[r²SCAN] NbO2F (space group P-1): volume = 15.2 Å³ per atom
[r²SCAN] CoFeS4 (space group P21/c): J_s = 0.14 T, spin polarization at the Fermi level = 100 %